DFT results

* VHfS$_2$TeSe, atomically thin sheet: SevenNet-l3i5 (machine-learned potential) alloy formation energy referenced to the corresponding HfVS$_2$Te$_2$ and HfVS$_2$Se$_2$ sheets 0.058 meV per atom
* Hf2V2S4TeSe3, sheet: rVV10 (remark: doubtful: it includes the strain energy of another functional's geometry) alloy formation energy referenced to the corresponding HfVS$_2$Te$_2$ and HfVS$_2$Se$_2$ sheets -4.086 meV per atom